Simulation summary

When the complex formed by the silicon vacancy and a zirconium atom occupying a silicon lattice site (V_Si–Zr_Si) in alpha-quartz silicon dioxide [P3221] (net spin 0 μB at charge 0 and 1 μB at charge -1) is calculated with r2SCAN (remark: a lower electronic state was found; the carrier changes its orbital on the way; one vibration describes it poorly; from an extrapolated curve; such barriers missed their lab check, and real ones can be far lower), the Eb,n (classical, CC diagram, q = 0 before capture) is 0.02 eV.
When the complex formed by the oxygen vacancy and a gallium atom occupying a hafnium lattice site (V_O–Ga_Hf) in HfZrO4 (hafnium zirconate) [Pc] (on the O site with 2 Hf + 1 Zr neighbours at a mean 2.11 Å, net spin 0 μB at charge -1 and 1 μB at charge -2) is calculated with r2SCAN (remark: such barriers missed their lab check, and real ones can be far lower), the Eb,n (classical, CC diagram, q = -1 before capture) is 0.11 eV.
When interstitial W in monoclinic HfO2 [P21/c] (net spin 0 μB at charge +4 and 1 μB at charge +3) is calculated with HISS (remark: the spin is unsure; a lower electronic state was found; an unsure charge correction; such barriers missed their lab check, and real ones can be far lower), the Eb,n (classical, CC diagram, q = +4 before capture) is 1.96 eV and the electron capture barrier from Marcus theory (initial charge state +4) is 1.67 eV.
We ran r2SCAN on a lead atom occupying a zirconium lattice site (Pb_Zr) in baddeleyite (zirconium oxide) (net spin 0 μB at charge 0 and 1 μB at charge -1) (remark: one charge is never the lowest (negative U); such barriers missed their lab check, and real ones can be far lower) and found that its Eb,n (classical, CC diagram, q = 0 before capture) is 0.13 eV and its electron capture barrier from Marcus theory (initial charge state 0) is 0.11 eV.
We ran r2SCAN on Sb on Si's site next to interstitial Si in diamond cubic Si [Fd-3m] (net spin 0 μB at charge +1 and 1 μB at charge 0, in a metastable form at charge +1) (remark: it has rearranged away from the named sites; one charge would lose its carrier to a band; such barriers missed their lab check, and real ones can be far lower) and found that its classical barrier for hole capture at charge state 0 (configuration-coordinate diagram) is 0.04 eV and its Marcus hole-capture barrier, q = 0 is 0.04 eV.
When the complex formed by the hydrogen interstitial and a carbon atom occupying an oxygen lattice site (H_i–C_O) in monoclinic gallia (on the O site with 3 Ga neighbours at a mean 1.91 Å, net spin 1 μB at charge +2 and 0 μB at charge +1, in a metastable form at charge +1) is calculated with r2SCAN (remark: it has rearranged away from the named sites; one charge is never the lowest (negative U); the host also self-traps holes; such barriers missed their lab check, and real ones can be far lower), the classical barrier for hole capture at charge state +1 (configuration-coordinate diagram) is 0.01 eV and the Marcus hole-capture barrier, q = +1 is 0.03 eV.
When a lithium atom occupying an aluminum lattice site (Li_Al) in α-aluminium oxide (net spin 0 μB at charge 0 and 1 μB at charge -1) is calculated with HSE06 (remark: one vibration describes it poorly; from an extrapolated curve; such barriers missed their lab check, and real ones can be far lower), the classical barrier for hole capture at charge state -1 (configuration-coordinate diagram) is 0.47 eV.
When the complex formed by the aluminum vacancy and a silicon atom occupying an aluminum lattice site (V_Al–Si_Al) in wurtzite aluminium nitride [P63mc] (net spin 2 μB at charge +2 and 3 μB at charge +1, in a metastable form at charge +2) is calculated with HSE06 (remark: may be a broken-symmetry spin state; the spin is unsure; the pair isn't bound at some charges; the carrier changes its orbital on the way; such barriers missed their lab check, and real ones can be far lower), the classical barrier for hole capture at charge state +1 (configuration-coordinate diagram) is 0.09 eV and the Marcus hole-capture barrier, q = +1 is 0.08 eV.